[RPBE//rev-vdW-DF2] reaction SiF* → F* + Si* on Si-terminated tetragonal WSi2(112) precovered with 16.9 Si per nm², 1.24 nm² cell (remark: the surface itself rearranges; the layer rearranges into a lower form than its reference; the layer has a lower arrangement that the search missed; counts from the reactant's rearranged layer): activation barrier relative to the adsorbed reactant = 1.52 eV
[RPBE//rev-vdW-DF2] ZrBr3–H bond-breaking step ZrHBr3* → ZrBr3* + H* on Al-terminated D023-ZrAl3(110): activation barrier relative to the adsorbed reactant = 0.58 eV
[optB88-vdW//rev-vdW-DF2] SiHF3(ads) → SiHF2(ads) + F(ads) on CoSi2(110) with mixed Co/Si termination (remark: the same calculation in rev-vdW-DF2 missed its lab check; it probably has a faster way to split): activation barrier relative to the adsorbed reactant = 0.98 eV, transition-state energy referenced to the vapor-phase reactant = 0.69 eV
[r²SCAN+rVV10//rev-vdW-DF2] *CH3NC(CH3)O → *CH3C(O)NCH2 + *H over Cu(111) (remark: the same calculation in rev-vdW-DF2 missed its lab check): activation barrier relative to the adsorbed reactant = 1.34 eV
[r²SCAN+rVV10//rev-vdW-DF2] reaction Rh(C2H4)2(acac)* → Rh(CH3C(O)CHC(CH2)O)(C2H4)2* + H* on Rh(111) precovered with 15.9 Zn per nm², 1.57 nm² cell, acac: acetylacetonate (remark: the same calculation in rev-vdW-DF2 missed its lab check on clean surfaces' barriers; the slab's lower magnetic state isn't used): activation barrier relative to the adsorbed reactant = 1.31 eV, transition-state energy referenced to the vapor-phase reactant = 0.31 eV
[r²SCAN+rVV10//rev-vdW-DF2] Al–Cl bond cleavage in Al(N(CH3)2)Cl* to give Al(N(CH3)2)* and Cl* on Al-terminated Ni2Al3(10-11) (remark: the same calculation in rev-vdW-DF2 missed its lab check): activation barrier relative to the adsorbed reactant = 0.56 eV
[optB88-vdW//rev-vdW-DF2] the reaction Ru(PhEt)(chd)* → Ru(chd)* + PhEt* on Ru(0001) precovered with 7.5 CO per nm², 1.59 nm² cell, PhEt: ethylbenzene, chd: 1,3-cyclohexadiene (remark: the same calculation in rev-vdW-DF2 missed its lab check on clean surfaces' barriers; DFT didn't follow the whole path; the saddle is mainly another motion than the bond's breaking): activation barrier relative to the adsorbed reactant = 1.27 eV
[rev-vdW-DF2] reaction CoCp(CO)2* → Co(CO)2* + (Cp)* on Co/Si-terminated CoSi(100) precovered with 5.1 I per nm², 1.56 nm² cell (remark: this method missed its lab check on clean surfaces' barriers; DFT didn't follow the whole path): activation barrier relative to the adsorbed reactant = 1.40 eV, transition-state energy referenced to the vapor-phase reactant = 0.83 eV
[optB88-vdW//rev-vdW-DF2] dissociation of Si2Cl6* into SiCl2SiCl3* and Cl* on the Si-terminated NiSi2(111) surface precovered with 15.6 Si atoms/nm², 1.15 nm² cell (remark: the same calculation in rev-vdW-DF2 missed its lab check on clean surfaces' barriers): activation barrier relative to the adsorbed reactant = 0.60 eV, transition-state energy referenced to the vapor-phase reactant = 0.00 eV
[rev-vdW-DF2] reaction Al(N(CH3)2)(EtCp)* → Al(EtCp)* + N(CH3)2* on Al-terminated NiAl(100) (remark: this method missed its lab check; an adsorbate's ring lies on the surface, and has nearly left its metal): activation barrier relative to the adsorbed reactant = 1.05 eV
[rev-vdW-DF2] elementary step CNH2* → NH2* + C* on Ti5Si3(0001) with mixed Si/Ti termination (remark: this method missed its lab check; the program warned about an electronic state; a lower path, on which other bonds change too, may exist): activation barrier relative to the adsorbed reactant = 1.21 eV
[RPBE//rev-vdW-DF2] the reaction IrO(acac)* → IrO* + acac* on Ir(100), acac: acetylacetonate (remark: the barrier may be too low, as DFT didn't follow the whole path): activation barrier relative to the adsorbed reactant = 0.96 eV
[RPBE//rev-vdW-DF2] scission of surface-bound Pt(CO)2 into surface-bound Pt(CO) and CO on Pt(111): activation barrier relative to the adsorbed reactant = 0.22 eV
[r²SCAN+rVV10//rev-vdW-DF2] reaction Ru(dmbd)(CO)3* → Ru(CO)3* + dmbd* on Al-terminated RuAl(100) precovered with 16.1 H per nm², 1.61 nm² cell, dmbd: 2,3-dimethylbutadiene (remark: the same calculation in rev-vdW-DF2 missed its lab check on clean surfaces' barriers; DFT didn't follow the whole path): activation barrier relative to the adsorbed reactant = 0.36 eV, transition-state energy referenced to the vapor-phase reactant = -2.44 eV
[RPBE//rev-vdW-DF2] the reaction Mo(N(CH3)2)3* → Mo(N(CH3)2)2* + N(CH3)2* on Si-terminated Mo5Si3(110) (remark: the top lies below the separated reactants or products): activation barrier relative to the adsorbed reactant = -0.27 eV
[rev-vdW-DF2] EtCp release from Al(N(CH3)2)2(EtCp)* to Al(N(CH3)2)2* on IrAl(110) terminated by both Al and Ir, with the EtCp remaining adsorbed as EtCp* (remark: this method missed its lab check; an adsorbate's ring lies on the surface, and has nearly left its metal): activation barrier relative to the adsorbed reactant = 0.69 eV